{"compound": "polar orthorhombic hafnia", "space_group": "Pca21, no. 29", "system": "vacancy–silicon complex (V_O–Si_Hf), charge -3, spin 1/2, on the O site with 3 Hf at a mean 2.10 Å, about C1 symmetry, nucleus: Hf with 7 O at 2.06 to 2.26 Å, 5.48 Å from the atom with the most spin", "method": "PBEsol on HSE06 geometries", "remark": "the electron may be partly the host's own", "net spin within the atom's Voronoi cell [electrons]": 0.010}
{"compound": "SiC", "space_group": "P63mc", "system": "recoiling C atom, 4H polytype, on one of the polytype's inequivalent sites, bonded to 4 Si, 192-atom cell at 0 K, kicked along [0.01 0.04 -0.05 1], 69° from pointing at a bonded neighbour, on a line that passes 0.1 Å from the Si atom 3.1 Å ahead", "method": "r2SCAN molecular dynamics", "maximum displacement of the primary knock-on atom after a recoil of 35.7 eV [Å]": 2.08, "maximum displacement of the primary knock-on atom after a recoil of 42.8 eV [Å]": 2.15, "maximum displacement of the primary knock-on atom after a recoil of 51.4 eV [Å]": 2.20, "maximum displacement of the primary knock-on atom after a recoil of 61.6 eV [Å]": 2.26, "maximum displacement of the primary knock-on atom after a recoil of 67.5 eV [Å]": 2.29, "maximum displacement of the primary knock-on atom after a recoil of 74 eV [Å]": 2.32}
{"compound": "CHCHCCHCHC* → CHCCHCHC* + CH* on Pt(111)", "method": "harmonic transition-state theory on optB88-vdW//rev-vdW-DF2", "remark": "the same calculation in rev-vdW-DF2 missed its lab check on barriers", "lg(k_fwd/s⁻¹) at 200 °C": 1.3, "lg(k_fwd/s⁻¹) at 300 °C": 3.3, "lg(k_fwd/s⁻¹) at 400 °C": 4.7, "log10 of the backward rate constant in site⁻¹ s⁻¹ at 300 °C and unit coverages": 1.9}
{"compound": "Si (silicon)", "system": "substitutional molybdenum impurity (Mo_Si), charge -1, 1 unpaired electron, no free-carrier scattering", "method": "r2SCAN + T-matrix and Boltzmann transport", "remark": "this method missed its lab check on dopants that give free carriers; leaves out scattering by the defect's spin or reorientation; rough, as it's largely extrapolated to long waves; sensitive to a small gap between the defect's levels", "κL at 300 K with 1 × 10²¹ defects/cm³ [W/mK]": 25.6}
{"compound": "amorphous In-Ga-Zn oxide (In:Ga:Zn = 1:1:2)", "system": "Ga atom (neighbours O at 1.90, 2.00, 2.03, 2.09 and 2.17 Å; H at 1.72 Å; nearest metal In at 2.93 Å; 1.72 Å from the defect) at interstitial H (charge -1; as H on metal; nearest metals Ga at 1.7 Å, Zn at 2.2 Å, In at 2.2 Å, Zn at 2.8 Å and In at 3.1 Å)", "method": "HSE06 on r2SCAN geometries", "remark": "such values missed their lab check; a learned potential made the glass; usually not the lowest form at this charge; the sign means little, as η is near 1", "C_Q (e²qQ/h) of ⁷¹Ga [MHz]": 22.7, "electric-field-gradient (EFG) asymmetry η": 0.96}
{"compound": "trivalent silicon defect bonded to three carbon atoms near the interface of SiO2 on the polar faces of 4H-SiC", "system": "0.8 Å into the 4H-SiC from interface 1, the Si face, (0001), of 4H-SiC against SiO2, total charge 0, reaction: Si• + H2S → Si-SH + H", "method": "HISS", "remark": "one path at one site in one model; not checked against measurements", "EIS relative to neutral DB + H2S(g) [eV]": 0.77, "EFS relative to neutral DB + H2S(g) [eV]": 2.37}
{"compound": "Si dangling bond (backed by two Si and one O) with As in place of the Si near the interface of SiO2 on Si0.75Ge0.25(001) strained to Si", "system": "0.8 Å into the Si0.75Ge0.25 from interface 2", "method": "HISS", "remark": "one site in one model; not checked against measurements", "passivation reaction energy (negative if exothermic) exchanging atoms with grey As and Si (Fermi level at mid-gap of Si0.75Ge0.25) [eV]": 0.07}
{"compound": "NiAl (nickel monoaluminide)", "space_group": "Pm-3m, no. 221", "system": "random distribution of Mo on the Ni sublattice, 2.8 per 100 lattice sites, or 6% of the Ni sites", "method": "PBEsol", "RMS atomic displacement from lattice sites [Å]": 0.06, "maximum principal strain relative to the perfect crystal at equal volume, in any cell, ±2 percentage points [%]": 0.5}
{"compound": "initially clean α-Al2O3(1-102) after 1:2 replacement of oxygen by chlorine (4.1 O nm⁻² replaced)", "system": "1.22 nm² cell", "method": "RPBE//r2SCAN+rVV10", "remark": "a rebuilt layer, which a real surface needn't reach", "change in vacuum level on surface modification, aligned to the potential in the slab interior [eV]": 1.66}
{"compound": "bare monoclinic ZrO2(-111)", "system": "C atom (bonded to 3 H and C; 1.8 Å above the adsorbate-free surface's top heavy atom) of intact adsorbed GaEt3, coverage 0.75 per nm²", "method": "HSE06 ΔSCF on r2SCAN+rVV10 geometries", "remark": "its lab check passed, but had no case like this", "C 1s core-level binding energy (CLBE, from the surface's pre-adsorption vacuum level, aligned to one measured peak) [eV]": 289.64}
{"compound": "HF-induced splitting of the Si–N bond in a water-solvated silicon nitride cluster (Si(OH)3-NHSiH3)", "system": "2 further explicit waters, etchant at 1 mol/L, associative path", "method": "DLPNO-CCSD(T)/CBS//B3LYP-D4 plus ωB97M-V/SMD solvation", "remark": "this method missed its lab check", "free energy of the pre-reaction complex with respect to the isolated reactants at 25 °C [kJ/mol]": 26.9, "ΔG_TS1 relative to the sum of the isolated reactants (Si–F bond making, T = 25 °C) [kJ/mol]": 65.6, "ΔG(INT) vs. separated reactants (adduct, 25 °C) [kJ/mol]": -10.8, "Gibbs energy of the Si–N cleavage transition state (TS2) at 25 °C measured from the reactants at infinite separation [kJ/mol]": 2.9, "product-complex free energy at 25 °C, referenced to the free reactants [kJ/mol]": -35.5}
{"compound": "aniline adsorbed on Ge(100)-(2×1), with one SH and one H on each dimer, and every SH on the same side of the row", "system": "coverage 0.78 per nm², intact", "method": "r2SCAN+rVV10", "shortest H···S hydrogen-bond distance (adsorbate N-H donor) [Å]": 2.60}